DFT results

Task: estimate the DFT-r2SCAN result for a neutral vacancy on the O sublattice (V_O) in monoclinic CsSmW2O8 (C2/c) (remark: 4f moments left out).
Answer: change in net spin moment caused by a single vacancy 0.00 Bohr magnetons

Q: What does r2SCAN+rVV10 give for tetragonal ZnAl2GeN4 (I-42m)?
A: The volume is 10.8 Å³/atom.

Task: estimate the DFT-r2SCAN result for orthorhombic LaNi2AsN (Cmcm).
Answer: surface energy γ of the lowest-energy face in its most stable termination at the nitrogen-rich limit 0.94 J/m²

Task: estimate the the study of doping limits (r2SCAN, against HSE06's band edges) result for pyrochlore yttrium dititanate (Fd-3m).
Answer: EC − EF at the n-type doping limit 0.428 eV and EF − EV at the p-type doping limit 1.56 eV

Q: What does DFT-r2SCAN give for a neutral vacancy on the S sublattice (V_S) in triclinic BaAl2GeS6 (P1)?
A: The change in net spin moment caused by a single vacancy is 0.00 Bohr magnetons.

Task: estimate the DFT-r2SCAN result for YCu6Al6 (Immm).
Answer: square root of the Fermi-surface average of v_F² 8.22 10⁵ m/s, intraband plasma frequency for a-axis polarisation 6.29 eV, plasma frequency for light polarized along b 4.93 eV and plasma frequency along the c axis 4.82 eV

Q: What does DFT-HSE06 give for tetragonal BeInAlTe4 (I-4)?
A: The computed E_gap is 1.75 eV.

Q: What does DFT-r2SCAN give for Hf6P2N (C2/m)?
A: The density is 12.45 g/cm³, the energy above the convex hull of competing phases is 19 meV per atom, the cohesion energy is 6.70 eV per atom and the N(EF) is 0.43 per eV per atom.

Q: What does DFT (LDA) give for rhombohedral TaV2C2 (R-3m)?
A: The density is 9.57 g/cm³, the energy above the convex hull of competing phases is 67 meV per atom and the N(EF) is 0.50 per eV per atom.

Q: What does DFT-r2SCAN give for orthorhombic Bi2Ga4O9 (P21212)?
A: The modulus of rigidity is 57 GPa and the Young's modulus E is 144 GPa.

Q: What does DFT-HSE06 give for orthorhombic Cu2CdSnTe2S2 (Fmm2)?
A: The computed direct band gap is 0.56 eV and the computed SOC-corrected band gap is 0.49 eV.

Q: What does DFT-PBEsol give for rhombohedral Ta4C2N (R-3m)?
A: The net spin moment is 0.00 μB per atom.

Task: estimate the DFT-r2SCAN result for the (041) surface of LaCu4Si2 (Cmmm).
Answer: γ_surf 1.22 J/m²

Task: estimate the DFT-PBEsol result for Co4AlGe3 (R3).
Answer: bulk modulus K 189 GPa

Q: What does r2SCAN+rVV10 give for monoclinic Ta3O6N (Cm)?
A: The electron effective mass for density of states calculations is 1.27 mₑ, the hole density-of-states effective mass is 12.73 mₑ, the lightest principal electron mass is 0.42 mₑ, the maximum directional electron effective mass is 4.35 mₑ, the interband spacing to the next-higher band at the electron band edge is 0.67 eV and the minimum energy spacing between the highest and second-highest valence bands near the band edge is 0.09 eV.

Task: estimate the r2SCANh result for trigonal BaInBi (P3m1).
Answer: computed direct band gap 0.87 eV, density 6.73 g/cm³ and energy above the convex hull of competing phases 54 meV per atom